Task: estimate the r2SCAN meta-GGA result for trigonal CsKSnF6 (P312).
Answer: mh (∥ ab) 41 m_0 and hole mass parallel to the c-axis 25 m_0

Q: What does r²SCAN+U+rVV10 give for Cd3MnBr8 (R-3m)?
A: The mh (∥ ab) is 2.0 m_0 and the hole mass parallel to the c-axis is 1.8 m_0.

Q: What does r²SCAN+rVV10 give for orthorhombic SBr3Cl (Pmn21)?
A: The mh* (∥ a) is 0.48 m_0 and the hole mass parallel to the c-axis is 1.1 m_0.

Task: estimate the r²SCAN+rVV10 result for NaInP2S6 (Fdd2).
Answer: hole effective mass along [010] 3.0 m_0, mh* (∥ a) 5.0 m_0 and hole mass parallel to the c-axis 16 m_0

Q: What does r2SCAN meta-GGA give for tetragonal SrSnN2 (I-42d)?
A: The mh (∥ ab) is 2.6 m_0 and the hole mass parallel to the c-axis is 0.45 m_0.

Task: estimate the r²SCAN+rVV10 result for UAsSe4 (P2/m).
Answer: hole effective mass at 10° from the normal to the ab plane 0.41 m_0, valence-band hole effective mass at an angle of 10° to a 3.0 m_0 and hole effective mass along [010] 3.3 m_0

Q: What does r²SCAN+U give for monoclinic Sr2FeWO6 (strontium iron tungstate) (P21/c)?
A: The hole effective mass along [010] is 2.0 m_0.

Task: estimate the r2SCAN meta-GGA result for orthorhombic K2PbCu(NO2)6 (potassium lead hexanitrocuprate(II)) (Fmmm).
Answer: hole mass parallel to the c-axis 0.58 m_0, hole effective mass along [010] 3.7 m_0 and mh* (∥ a) 6.4 m_0